Computed values

## InTiSBr5 (P2/m, No. 10), (0 0 1) surface plane
the study of adsorption in HSE06+D4 (starting from r²SCAN+rVV10's structures) results
ΔE_H* (HSE06+D4): -0.15 eV

## Pb2ZnTeO6 (R-3, No. 148), (01-12) surface plane
the study of adsorption in HSE06+D4 (starting from r²SCAN's structures) results
ΔE_H* (HSE06+D4): -0.02 eV

## La2Pr2O4Se3 (Amm2, No. 38), (1 0 0) surface plane
the study of adsorption in HSE06+D4 (starting from r²SCAN's structures) results
ΔE_H* (HSE06+D4): 0.17 eV